DFT results

## amorphous SiO2 with 4.1 OH per nm², reaction O-H* + MoOCl4 → O-MoOCl3* + HCl at a full inhibitor layer of bis(dimethylamino)dimethylsilane (bound by SiMe2(NMe2)2 + H* → SiC4H12N* + C2H7N; 2.1 per nm²), less one molecule per cell,, 1.45 nm² cell
optB88-vdW//r2SCAN+rVV10 results
remark: not checked against measurements; one patch of a glass that a learned potential made; the reference layer relaxed to a lower form; the slab has a lower form
ΔE‡ relative to the separated reactants: 0.09 eV
ΔETS, inhibited minus uninhibited surface, each at its best site: 0.51 eV
energy of the adsorbed products relative to the separated reactants: -0.53 eV
reaction energy from the separated reactants to the separated products: -0.12 eV

## bare (0001) face of cobalt, reaction [C5H7O2]* + CoCp2 → C5H5* + [C5H7O2]Co(C5H5)* (CoCp2 = bis(cyclopentadienyl)cobalt) at a full inhibitor layer of acetylacetone (enol) (bound by Hacac → C5H7O2* + ½ H2; 2.7 per nm²), 1.47 nm² surface unit cell
rev-vdW-DF2//r2SCAN+rVV10 results
remark: not checked against measurements; a structure isn't fully relaxed; from a constrained structure, not a true saddle
ΔE‡ relative to the separated reactants: 3.14 eV
energy barrier with respect to the adsorbed state: 3.73 eV

## amorphous Si3N4 with surface densities of 4.3 NH2 and 4.3 NH per nm², reaction [CHO2]* + Mo(CO)6 → [CHO2]Mo(CO)5* + CO at a full inhibitor layer of HCOOH (bound by HCOOH + NH2* → CHO2* + NH3; 4.3 per nm²), less one molecule per cell,, 1.16 nm² surface unit cell
optB88-vdW//r2SCAN+rVV10 results
remark: not checked against measurements; its edge-sharing tetrahedra may be unusually reactive; one patch of a glass that a learned potential made; the slab has a lower form
ΔE‡ relative to the separated reactants: 0.47 eV
energy barrier with respect to the adsorbed state: 1.24 eV
energy of the adsorbed products relative to the separated reactants: -0.16 eV
reaction energy from the separated reactants to the separated products: 0.14 eV

## bare (0001) face of ruthenium, reaction TiCl4 → TiCl3* + Cl* at a full inhibitor layer of butanethiol (bound by BuSH → C4H9S* + ½ H2; 5.7 per nm²), less one molecule per cell,, 1.57 nm² surface unit cell
optB88-vdW//r2SCAN+rVV10 results
remark: not checked against measurements; the inhibitors move aside, over an unknown barrier; the top may be a constrained point on the way into the layer
ΔE‡ relative to the separated reactants: -0.24 eV
ΔETS, inhibited minus uninhibited surface, each at its best site: 2.43 eV

## bare (110) face of molybdenum, reaction MoCl5 → MoCl4* + Cl* at a full inhibitor layer of CF3COOH (bound by CF3COOH → C2OF3* + O* + ½ H2; 3.9 per nm²), less one molecule per cell,, 1.54 nm² surface unit cell
rev-vdW-DF2//r2SCAN+rVV10 results
remark: not checked against measurements; from a constrained structure, not a true saddle; the inhibitors move aside, over an unknown barrier
ΔE‡ relative to the separated reactants: -1.54 eV
energy barrier with respect to the adsorbed state: 0.24 eV

## pristine (100) surface of TiN, reaction Ru(EtCp)2 → C14H17Ru* + H* (by C-H scission, on the surface's metal atoms; Ru(EtCp)2 = bis(ethylcyclopentadienyl)ruthenium) at a full inhibitor layer of dichlorodimethylsilane (bound by SiMe2Cl2 → SiC2H6Cl* + Cl*; 1.7 per nm²), less one molecule per cell,, 1.78 nm² surface unit cell
optB88-vdW//r2SCAN+rVV10 results
remark: not checked against measurements; from a constrained structure, not a true saddle; its electronic state is in doubt; other bonds change too
ΔE‡ relative to the separated reactants: -0.30 eV
energy barrier with respect to the adsorbed state: 1.21 eV
ΔETS, inhibited minus uninhibited surface, each at its best site: -0.51 eV

## hydroxylated ZrO2(-111) in the monoclinic phase, with 4.5 bridging OH/nm², reaction Ru(tmm)(CO)3 → Ru(tmm)(CO)2* + CO (Ru(tmm)(CO)3 = tricarbonyl(trimethylenemethane)ruthenium) at a full inhibitor layer of trimethoxy(propyl)silane (bound by Si(nPr)(OMe)3 + H* → SiC5H13O2* + CH4O; 2.3 per nm²), 1.33 nm² surface unit cell
ωB97M-V//r2SCAN+rVV10 results
remark: not checked against measurements; from a constrained structure, not a true saddle
ΔE‡ relative to the separated reactants: 4.97 eV
energy barrier with respect to the adsorbed state: 5.52 eV
ΔETS, inhibited minus uninhibited surface, each at its best site: 4.28 eV

## amorphous HfO2 with 6.7 OH per nm², reaction O-[C3H9Si]* + HfCp2Cl2 → O-Hf(C5H5)2Cl* + [C3H9Si]Cl (HfCp2Cl2 = dichlorobis(cyclopentadienyl)hafnium) at a full inhibitor layer of (dimethylamino)trimethylsilane (bound by SiMe3(NMe2) + H* → SiC3H9* + C2H7N; 2.5 per nm²), 1.19 nm² cell
r2SCAN+rVV10 results
remark: not checked against measurements; a higher saddle may lie on the way; an unconfirmed saddle; one patch of a glass that a learned potential made
ΔE‡ relative to the separated reactants: 2.65 eV
energy barrier with respect to the adsorbed state: 3.44 eV

## amorphous Al2O3 with 7.2 OH per nm², reaction O-H* + MoO2Cl2 → O-MoO2Cl* + HCl at a full inhibitor layer of benzenethiol (bound by PhSH + OH* → C6H5S* + H2O; 2.7 per nm²), less one molecule per cell,, 1.11 nm² cell
rev-vdW-DF2//r2SCAN+rVV10 results
remark: not checked against measurements; one patch of a glass that a learned potential made; the slab has a lower form
ΔE‡ relative to the separated reactants: 0.15 eV
energy barrier with respect to the adsorbed state: 1.34 eV
energy of the adsorbed products relative to the separated reactants: -0.16 eV
reaction energy from the separated reactants to the separated products: 0.02 eV

## vitreous TiO2, reaction Ti-O + H2O → Ti-OH + H-O of one molecule with one Ti-O bond, for one representative 2.02 Å Ti–O bond, attacked Ti coordinated by 6 O, leaving O by 3 Ti, at 101° and 138° to the breaking bond
rev-vdW-DF2 on r2SCAN+rVV10 geometries results
remark: barely checked against measurements; a learned potential made the glass; other bonds change too; probably about 0.2 eV too low, to judge by coupled cluster on molecules; the search is unsure in glasses with a metal; the attacked bond doesn't fully break; a higher saddle may lie on the way
energy of the transition state with respect to the separated reactants (free molecule and glass): 1.51 eV

## bare Cu(111), reaction Hf(NMe2)4 → Hf(NMe2)3* + NMe2* (Hf(NMe2)4 = tetrakis(dimethylamido)hafnium) at a full inhibitor layer of 1-hexyne (bound by BuCCH → C6H9* + ½ H2; 6.1 per nm²), less one molecule per cell,, 1.48 nm² cell
optB88-vdW//r2SCAN+rVV10 results
remark: not checked against measurements; a surface atom is drawn up, over an unknown barrier; from a constrained structure, not a true saddle; its electronic state is in doubt; the inhibitors move aside, over an unknown barrier
ΔE‡ relative to the separated reactants: 3.10 eV
energy barrier with respect to the adsorbed state: 4.19 eV

## fluorinated silicate glass (SiOF) containing 7 at.% F (Si36F8O68 cell), reaction Si-F + H2 → Si-H + HF of one molecule with one Si-F bond, for one 1.59 Å bond picked to give a low-energy transition state, where F bonded to 1 Si is displaced from a four-coordinate Si (F at 1.59 Å, O at 1.61, 1.61 and 1.61 Å)
rev-vdW-DF2 on r2SCAN+rVV10 geometries results
remark: barely checked against measurements; the glass is a bond-switching model; probably about 0.2 eV too low, to judge by coupled cluster on molecules
energy of the transition state with respect to the separated reactants (free molecule and glass): 2.41 eV
Ea (from the molecule's lowest state next to the bond): 2.52 eV